DFT results

TaCo8 [I4/mmm], (1 0 1) surface, d_slab = 9.6 Å
functional: GGA-PBEsol
total magnetic moment per atom: 1.16 μB per atom